First-principles data

DFT-PBE run on SiGe (Imm2), (010) surface, 5.9 Å film, hydrogen-capped finished: z_max − z_min of the non-H nuclei in the slab = 3.942 Å, shortest distance between non-H atoms = 2.357 Å
DFT-PBE run on diamond-cubic Ge (Fd-3m), (001) surface, 11.5 Å film, hydrogen-capped finished: z_max − z_min of the non-H nuclei in the slab = 9.966 Å, shortest distance between non-H atoms = 2.473 Å
DFT-PBE run on Si-III, (110) slab, H-capped slab of thickness 9.4 Å finished: z_max − z_min of the non-H nuclei in the slab = 9.146 Å, shortest distance between non-H atoms = 2.316 Å